According to r2SCAN meta-GGA, Co2AlGe2 [P-3m1] (+2% biaxial strain in the (0001) plane, other dimensions held) has an electronic density of states near the Fermi level (within about 0.2 eV) of 0.375 states/eV per atom, a strain energy Es of 9.827 meV atom⁻¹ and an average of the two in-plane principal stresses (tension taken as positive) of 5.766 GPa.